RPBE//rev-vdW-DF2 predicts that tetragonal zirconium trialuminide (103) (I4/mmm, tetragonal) (outer planes as cut: Al/Al/Zr/Al at depths of 0.0/0.4/0.8/1.2 Å, axes: 4.0 × 4.0 × 17.3 Å) (remark: not checked against measurements) has a specific surface energy (at mid-range chemical potentials) of 1.90 J m⁻².
LDA on r2SCAN+rVV10 geometries gives a free-standing ZrO2 slab (parent phase: monoclinic P21/c, orientation: (100), cation layers: 8) (without adsorbed species) (remark: not checked against measurements) a specific surface energy (mean of both faces) of 1.82 J m⁻², a ΔE vs. bulk monoclinic (P21/c) of 393.3 meV per cation and a magnitude of the vacuum-level offset between the two faces of 0.00 eV.
RPBE//rev-vdW-DF2 predicts that orthorhombic platinum silicide (101) (Pnma, orthorhombic) (outer planes as cut: Si/Si/Pt/Pt at depths of 0.0/0.7/0.8/0.9 Å, axes: 5.7 × 3.6 × 6.0 Å) (remark: not checked against measurements) has a specific surface energy of 1.11 J m⁻².
PBEsol predicts that the (2-1-10) surface of Ru (P63/mmc) (unreconstructed, terrace ending in a close pair of planes, vicinal to (10-10), lowest-energy edge termination in PBEsol, whose least coordinated atom is Ru with 7 neighbours) (remark: not checked against measurements) has a specific surface energy of 3.88 J m⁻².
r2SCAN+rVV10 gives a free-standing Hf0.5Zr0.5O2 slab (parent phase: monoclinic P21/c, orientation: (111), cation layers: 5) (interleaved Hf and Zr planes, both faces modified with 4 NH-for-O replacement(s) each per 49 Å² cell) (remark: not checked against measurements) a specific surface energy (mean of both faces, relative to the crystal and free NH3 and H2O at 0 K) of 3.07 J m⁻², a relative energy (references: monoclinic P21/c bulk, free NH3 and free H2O, 0 K) of 938.3 meV per cation and a substitution energy relative to the clean slab, per O replaced by NH, with NH3 as reactant and H2O as by-product (negative if exothermic) of 1.090 eV.
r2SCAN on r2SCAN+rVV10 geometries predicts that a free-standing (110)-oriented film of polar orthorhombic HfO2 (Pmn21, 5 cation layers thick) (indexing cell 3.4 × 5.1 × 3.8 Å, biaxial strain: +3%, adsorbates: none) (remark: not checked against measurements) has a specific surface energy (mean of both faces, relative to the equally strained crystal) of 1.51 J m⁻², a total energy referenced to the zero-strain bulk monoclinic phase (space group P21/c) of 648.4 meV per cation, an energy of the equally strained parent crystal relative to the unstrained bulk monoclinic (P21/c) phase of 182.1 meV per cation and a magnitude of the vacuum-level offset between the two faces of 0.01 eV.
optB88-vdW//rev-vdW-DF2 gives hexagonal vanadium disilicide (10-11) (P6222, hexagonal) (outer planes as cut: V/VSi/Si/Si2 at depths of 0.0/0.6/1.1/1.7 Å) (remark: not checked against measurements) a specific surface energy (at mid-range chemical potentials) of 2.77 J m⁻².
r2SCAN+rVV10 predicts that an isolated AlN(10-10) slab of 7 cation planes built from the P6_3mc wurtzite phase (without adsorbed species) (remark: not checked against measurements) has a specific surface energy (mean of both faces) of 2.64 J m⁻², an E_rel (ref. bulk WZ, P63mc) of 363.3 meV per cation and a magnitude of the vacuum-level offset between the two faces of 0.00 eV.
PBEsol on r2SCAN+rVV10 geometries predicts that a cubic MgO (110) slab model (rock salt, Fm-3m, 16 cation layers, no substrate) (without adsorbed species) (remark: not checked against measurements) has a specific surface energy (mean of both faces) of 2.37 J m⁻², an energy relative to the bulk rock salt (Fm-3m) phase of 228.7 meV per cation and a magnitude of the vacuum-level offset between the two faces of 0.00 eV.
r2SCAN+rVV10 on rescaled PBEsol geometries predicts that cubic platinum (111) (Fm-3m, cubic) (without surface reconstruction) (remark: not checked against measurements) has a specific surface energy of 2.02 J m⁻². In the lab, Pt (Fm-3m) shows a mean surface energy of 2.28 J/m² (solid at melting point).
RPBE//rev-vdW-DF2 gives the (001) surface of CuAl (C2/m) (outer planes as cut: Al/Cu/Cu/Al2Cu at depths of 0.0/1.2/1.3/2.6 Å, axes: 12.1 × 4.1 × 6.9 Å) (remark: not checked against measurements) a specific surface energy (at mid-range chemical potentials) of 1.57 J m⁻².
PBEsol on r2SCAN+rVV10 geometries gives an isolated slab of 6 cation layers cleaved from bulk Fm-3m fluorite CeO2 parallel to (100) (double-sided H2O adsorption, 3 per side per 29 Å² cell) (remark: the same calculation in r2SCAN+rVV10 missed its lab check) a specific surface energy (mean of both faces, relative to the crystal and free H2O at 0 K) of -0.33 J m⁻² and an adsorption energy per H2O relative to the bare film (negative if favorable) of -1.204 eV.
r2SCAN on r2SCAN+rVV10 geometries predicts that a free-standing rutile (P42/mnm) TiO2(101) slab with 2 cation layers (without adsorbed species) (remark: not checked against measurements) has a specific surface energy (mean of both faces) of 1.10 J m⁻² and a magnitude of the vacuum-level offset between the two faces of 0.00 eV.
one-shot HSE06 on r2SCAN+rVV10 orbitals and geometries gives a free-standing α-Al2O3(11-20) thin film (corundum, R-3c, 6 cation layers) (NH3 adsorbed on both surfaces at 2 per 36 Å² each, indexed to lattice parameters 4.8, 4.8 and 13.0 Å) (remark: not checked against measurements) a specific surface energy (mean of both faces, relative to the crystal and free NH3 at 0 K) of 0.88 J m⁻², a total energy referenced to the bulk alpha phase (corundum structure, R-3c) and isolated NH3 molecules (T = 0 K) of 162.4 meV per cation and an adsorption energy per NH3 relative to the bare film (negative if favorable) of -1.385 eV.
PBEsol on r2SCAN+rVV10 geometries gives a free-standing (110) film of 14 cation layers cut from zinc blende (F-43m) ZnO (indexed on a 4.5 × 4.5 × 4.5 Å cell, bare) (remark: not checked against measurements) a specific surface energy (mean of both faces) of 1.03 J m⁻², an E_rel (ref. bulk WZ, P63mc) of 148.6 meV per cation, an energy of the crystal that it was cut from relative to the bulk wurtzite (P63mc) phase of 13.9 meV per cation and a magnitude of the vacuum-level offset between the two faces of 0.00 eV.